formula	space group	theory	volume [Å³ per atom]
orthorhombic BaCCo2O	Fmmm, #69	PBE	17.3